DFT results

α-Al2O3(0001) (hydroxylated, bridging OH: 15.3 nm⁻²), band of the bend of OH bonded to two Al and Hf (the higher in wavenumber of 2 such; 2 modes per cell) at the reacting site after the step O-HfCl3* + H2O → O-HfCl2(OH)* + HCl (earlier: HfCl4 binds at O-H and loses Cl as HCl), simulation cell of 1.4 nm²; rev-vdW-DF2 (remark: such values missed their lab check in r2SCAN+rVV10; the product may have lower forms); harmonic wavenumber (intensity-weighted mean) 1079 cm-1
gaseous OsO2F⁻, singlet, anion of: fluorodioxoosmium; ωB97X-D3(BJ); harmonic wavenumber (mode 1 of 6 in ascending order) 176 cm-1; harmonic wavenumber (mode 2 of 6 in ascending order) 232 cm-1; harmonic wavenumber (mode 3 of 6 in ascending order) 277 cm-1; harmonic wavenumber (mode 4 of 6 in ascending order) 580 cm-1; harmonic wavenumber (mode 5 of 6 in ascending order) 936 cm-1; harmonic wavenumber (mode 6 of 6 in ascending order) 1040 cm-1
gaseous NiH2⁻, doublet, anion of: nickel dihydride; ωB97X-D3(BJ); harmonic wavenumber (mode 1 of 4 in ascending order) 654 cm-1; harmonic wavenumber (mode 2 of 4 in ascending order) 655 cm-1; harmonic wavenumber (mode 3 of 4 in ascending order) 1454 cm-1; harmonic wavenumber (mode 4 of 4 in ascending order) 1626 cm-1
(0001)-oriented β-Si3N4 with 6.0 NH2 and 6.0 NH surface species per nm², band of the antisymmetric N-H stretch of hydrogen-bonded NH2 bonded to Si (the lower in wavenumber of 2 such; 3 modes per cell) at the reacting site after the step N-MoF5* + N2H4 → N-MoF4(NHNH2)* + HF (earlier: MoF6 binds at N-H and loses F as HF; one surface proton had also moved), simulation cell of 1.5 nm²; DFT (PBEsol) (remark: such values missed their lab check in r2SCAN+rVV10; the product may have lower forms); harmonic wavenumber (intensity-weighted mean) 3447 cm-1
cubic Y2O3 [Ia-3], Al on Y's site next to Si on Y's site, charge -1, C1 symmetry, local vibrational mode: the 3rd highest of 5 found about its light atoms, mainly a stretch of O-Al; DFT (r2SCAN) (remark: its lab check passed, but had no case like this; the structure may be metastable in r2SCAN); harmonic wavenumber 671 cm-1
AlN, (Sc_{Al}–H_{i}) defect complex, charge +1, Cs symmetry, local vibrational mode: the 2nd highest of 3, a bend or wag of H across its bond to N; RPBE at r²SCAN's lattice; harmonic wavenumber 967 cm-1
otherwise H-passivated Si(001)-(2×1) surface, band of the antisymmetric deformation of SiH3 bonded to Ge (2 modes per cell) at the reacting site after the step SiH3Cl(g) → SiH3* + Cl* (at neighbouring atoms of two dimers in one row (bare Ge and bare Ge)), simulation cell of 2.4 nm²; DFT (PBEsol) (remark: the product may have lower forms); harmonic wavenumber (intensity-weighted mean) 883 cm-1
α-quartz SiO2, (P_{Si}–V_{O}) defect complex, charge -1, C1 symmetry, local vibrational mode: the 2nd highest of 2, mostly of atoms other than the defect's P, in a phonon gap; RPBE at r²SCAN's lattice (remark: its lab check passed, but had no case like this; may lie within the host's longitudinal optical band); harmonic wavenumber 870 cm-1
anatase TiO2 [I4_1/amd, tetragonal], (Al_{Ti}–H_{i}) defect complex, charge 0, C1 symmetry, local vibrational mode: the 2nd highest of 2, a bend or wag of H across its bond to O; HSE06 at r²SCAN's lattice; harmonic wavenumber 984 cm-1
gaseous AlI3, name: aluminium triiodide; ωB97X-D3(BJ); harmonic wavenumber (mode 1 of 6 in ascending order) 64 cm-1; harmonic wavenumber (mode 2 of 6 in ascending order) 64 cm-1; harmonic wavenumber (mode 3 of 6 in ascending order) 148 cm-1; harmonic wavenumber (mode 4 of 6 in ascending order) 172 cm-1; harmonic wavenumber (mode 5 of 6 in ascending order) 462 cm-1; harmonic wavenumber (mode 6 of 6 in ascending order) 462 cm-1
gaseous MoOClBr⁺, doublet, cation of: bromochlorooxomolybdenum; ωB97X-D3(BJ); harmonic wavenumber (mode 1 of 6 in ascending order) 86 cm-1; harmonic wavenumber (mode 2 of 6 in ascending order) 157 cm-1; harmonic wavenumber (mode 3 of 6 in ascending order) 238 cm-1; harmonic wavenumber (mode 4 of 6 in ascending order) 368 cm-1; harmonic wavenumber (mode 5 of 6 in ascending order) 506 cm-1; harmonic wavenumber (mode 6 of 6 in ascending order) 1162 cm-1
HfSiO4 [I4_1/amd, tetragonal], (B_{Si}–H_{i}) defect complex, charge 0, C1 symmetry, local vibrational mode: the 2nd highest of 4; HSE06 at r²SCAN's lattice (remark: its lab check passed, but had no case like this); harmonic wavenumber 1241 cm-1
baddeleyite-type HfO2, (H_{i}–N_{i}) defect complex, charge 0, C1 symmetry, local vibrational mode: the highest of 4, mainly a stretch of N-H; RPBE at r²SCAN's lattice; harmonic wavenumber 3340 cm-1
monoclinic Ga2O3, (Sn_{Ga}–H_{i}) defect complex, charge 0, at a 6-fold site of Ga, Cs symmetry, local vibrational mode: the 3rd highest of 3, a bend or wag of H across its bonds to Ga and Ga; PBEsol at r²SCAN's lattice; harmonic wavenumber 988 cm-1
4H-SiC [P6_3mc, hexagonal], (Al_{Si}–F_{i}) defect complex, 4H polytype, charge 0, Cs symmetry, local vibrational mode: the 2nd highest of 4, mostly of atoms other than the defect's F and Al, in a phonon gap; HSE06 at r²SCAN's lattice (remark: its lab check passed, but had no case like this); harmonic wavenumber 714 cm-1
monoclinic ZrO2 [P21/c], vacancy of Zr next to interstitial H, charge -3, C1 symmetry, local vibrational mode: the 2nd highest of 2, a bend or wag of H across its bond to O; HSE06 at r²SCAN's lattice (remark: the structure may be metastable in r2SCAN); harmonic wavenumber 978 cm-1